Compound & Case & Method & Remark & Result \\
\hline
clean Co(0001) & reaction C2H5O* + H2O → EtOH + OH* at a full inhibitor layer of ethanol (bound by EtOH → C2H5O* + ½ H2; 5.4 per nm²), 1.47 nm² supercell & RPBE//r2SCAN+rVV10 & r2SCAN+rVV10 missed its lab check on layers' densities and losses; the top comes before the co-reactant splits & transition-state energy (relative to the separated reactants) 0.85 eV \\
a-SiO$_2$ (4.1 OH/nm²) & reaction O-[C3H9Si]* + LaCp3 → O-La(C5H5)2* + [C3H9Si]C5H5 (LaCp3 = tris(cyclopentadienyl)lanthanum) at a full inhibitor layer of (dimethylamino)trimethylsilane (bound by SiMe3(NMe2) + H* → SiC3H9* + C2H7N; 2.8 per nm²), less one molecule per cell,, 1.45 nm² periodic slab, gas held at 10 Pa & transition-state theory on optB88-vdW//r2SCAN+rVV10 & not checked against measurements; one patch of a glass that a learned potential made; the slab has a lower form; with estimated vibrations & log10 of the rate constant of the reaction from the adsorbed state in s⁻¹ (250 °C) -17.7 \\
a-HfO$_2$ (6.7 OH/nm²) & HfCl4 adsorbed on a full inhibitor layer of methanethiol (bound by MeSH + OH* → CH3S* + H2O; 3.3 per nm²), less one molecule per cell,, 1.19 nm² supercell & r2SCAN+rVV10 & one patch of a glass that a learned potential made & shortest distance from the molecule's Cl to the surface's H 2.10 Å; shortest distance from the molecule's Cl to the surface's Hf 3.00 Å; shortest distance from the molecule's Hf to the surface's O 2.10 Å; height of the precursor's Hf above the undisturbed layer's top heavy atom -1.8 Å; net Bader charge of the adsorbed molecule -0.10 e \\
clean CoSi$_2$(111) surface with Si-Co-Si trilayer termination & reaction [C6H6N]* + MoCl5 → Cl* + [C6H6N]MoCl4 at a full inhibitor layer of aniline (bound by aniline → C6H6N* + H*; 3.6 per nm²), 1.10 nm² supercell & r2SCAN+rVV10 & not checked against measurements & reaction energy (from the separated reactants to the adsorbed products) 0.35 eV; reaction energy (from the separated reactants to the separated products) 0.03 eV \\
bare Pt(111) & reaction [C5H4N]* + Ru(tmm)(CO)3 → [C5H4N]Ru(tmm)(CO)2* + CO (Ru(tmm)(CO)3 = tricarbonyl(trimethylenemethane)ruthenium) at a full inhibitor layer of pyridine (bound by pyridine → C5H4N* + ½ H2; 4.2 per nm²), 1.67 nm² cell, gas at 10 Pa & transition-state theory on rev-vdW-DF2//r2SCAN+rVV10 & not checked against measurements; a structure isn't fully relaxed; from a constrained structure, not a true saddle; other bonds change too; the top may be a constrained point on the way into the layer; with estimated vibrations & log10 of the rate constant of the reaction from the adsorbed state in s⁻¹ (250 °C) -16.3 \\
clean W(110) & reaction HfCl4 → HfCl3* + Cl* at a full inhibitor layer of butylamine (bound by BuNH2 → C4H10N* + ½ H2; 6.1 per nm²), less one molecule per cell,, 1.48 nm² periodic slab, gas held at 10 Pa & transition-state theory on r2SCAN+rVV10 & not checked against measurements; from a constrained structure, not a true saddle; the inhibitors move aside, over an unknown barrier; the top may be a constrained point on the way into the layer; the top of the way in, as none of the reaction's own was located; with estimated vibrations & log10 of the prefactor of the reaction from the adsorbed state in s⁻¹ (250 °C) 11.6 \\
β-Si3N4(0001) with 6.0 OH and 6.0 NH per nm², carrying the product of O-H* + MoCp2H2 → O-MoH(C5H5)2* + H2 & H2 adsorbed, 1.50 nm² cell, gas at 10 Pa & transition-state theory on r2SCAN+rVV10 & not checked against measurements; the slab has a lower form & log10 of the equilibrium fractional coverage by the intact molecule, ignoring reactions (250 °C) -7.5 \\
clean Ru(0001) & reaction HfCl4 → HfCl3* + Cl* at a full inhibitor layer of 1-octanethiol (bound by OctSH → C8H17S* + ½ H2; 5.7 per nm²), 1.57 nm² periodic slab, gas held at 10 Pa & transition-state theory on optB88-vdW//r2SCAN+rVV10 & not checked against measurements; from a constrained structure, not a true saddle; the final products' energy is unknown; the top may be a constrained point on the way into the layer; with estimated vibrations & log10 of the net rate per site in s⁻¹, ignoring competing reactions (150 °C) -35.7; log10 of the net rate per site in s⁻¹, ignoring competing reactions (250 °C) -28.9; log10 of the net rate per site in s⁻¹, ignoring competing reactions (350 °C) -24.3 \\
bare Mo(110) & reaction CoCp2 → Co(C5H5)* + C5H5* (CoCp2 = bis(cyclopentadienyl)cobalt), 1.12 nm² cell, gas at 10 Pa & transition-state theory on r2SCAN+rVV10 & this method missed its lab check on sticking probabilities; crowded by its periodic images; from a constrained structure, not a true saddle; the adsorbed molecule has a nearly broken bond; with estimated vibrations & log10 of the net rate per site in s⁻¹, ignoring competing reactions (150 °C) -4.9; log10 of the net rate per site in s⁻¹, ignoring competing reactions (250 °C) -1.5; log10 of the net rate per site in s⁻¹, ignoring competing reactions (350 °C) 0.9; log10 of the net rate per site in s⁻¹, ignoring competing reactions (450 °C) 2.6 \\
hydroxylated hexagonal La$_2$O$_3$(0001) slab with a surface OH concentration of 10.0 nm⁻² & reaction Hf(NMe2)4 → Hf(NMe2)3* + NMe2* (Hf(NMe2)4 = tetrakis(dimethylamido)hafnium), 1.20 nm² periodic slab, gas held at 10 Pa & transition-state theory on optB88-vdW//r2SCAN+rVV10 & r2SCAN+rVV10 missed its lab check on sticking probabilities; a lower path may exist; includes a rearrangement of the surface; the product can fall back, so it assumes a further step that takes 1 s; the slab has a lower form; the surface has many forms, and lower ones may exist; with estimated vibrations & log10 of the net rate per site in s⁻¹, ignoring competing reactions (150 °C) -3.5; log10 of the net rate per site in s⁻¹, ignoring competing reactions (250 °C) -6.7; log10 of the net rate per site in s⁻¹, ignoring competing reactions (350 °C) -9.0; log10 of the net rate per site in s⁻¹, ignoring competing reactions (450 °C) -10.7 \\
bare TiN(100) & reaction C2H5S* → C2H5* + S* at a full inhibitor layer of diethyl disulfide (bound by Et2S2 → 2 C2H5S*; 2.8 per nm²), 1.78 nm² cell & RPBE//r2SCAN+rVV10 & r2SCAN+rVV10 missed its lab check on layers' densities and losses; the products may lie far above their lowest places & reaction energy (to the adsorbed products) 1.69 eV \\
clean Cu(111) & reaction [C3H6Cl2Si]H* + RuO4 → [C3H6Cl2Si]ORuO2(OH)* at a full inhibitor layer of trichloro(propyl)silane (bound by Si(nPr)Cl3 → SiC3H7Cl2* + Cl*; 2.0 per nm²), 1.48 nm² periodic slab, gas held at 10 Pa & transition-state theory on r2SCAN+rVV10 & not checked against measurements; an unconfirmed saddle; with estimated vibrations & log10 of the prefactor of the reaction from the adsorbed state in s⁻¹ (250 °C) 11.6; log10 of the rate constant of the reaction from the adsorbed state in s⁻¹ (250 °C) 0.7 \\